Computed values

formula  case  functional  remark  result
a free-standing (-111) film of 6 cation layers cut from monoclinic (P21/c) HfO2  bare, doped with 2 Gd for Hf and 1 O vacancy per 44 Å² cell, dopants in the second cation layer  r2SCAN on r2SCAN+rVV10 geometries  not checked against measurements  solution energy (taking up bixbyite Gd2O3 and giving off monoclinic HfO2) 0.496 eV per Gd; change on doping in the vacuum-level step (face near the dopants minus far face) -0.02 eV
freestanding (001)-oriented Hf<sub>0.5</sub>Zr<sub>0.5</sub>O<sub>2</sub> thin film 6 cation layers thick, cut from the ferroelectric orthorhombic Pca2_1 phase  polar axis c, Hf and Zr in alternate planes, 1×2 cell, with 2 × (OH⁻ added on the positive face and H⁺ added on the negative face), doped with 2 Gd for Hf and 1 O vacancy per 53 Å² cell, dopants in the outermost cation layer at the polarization's negative face  r2SCAN on r2SCAN+rVV10 geometries  not checked against measurements  solution energy (taking up bixbyite Gd2O3 and giving off monoclinic HfO2) -0.417 eV per Gd
a free-standing (101) film of 6 cation layers cut from tetragonal (P42/nmc) ZrO2  indexed on a 3.6 × 3.6 × 5.2 Å cell, bare, doped with 2 Gd for Zr and 1 O vacancy per 45 Å² cell, dopants in the middle layers  LDA on r2SCAN+rVV10 geometries  not checked against measurements; the doped film is only metastable  solution energy (taking up bixbyite Gd2O3 and giving off monoclinic ZrO2) -0.256 eV per Gd; magnitude of the change on doping in the vacuum-level step 0.05 eV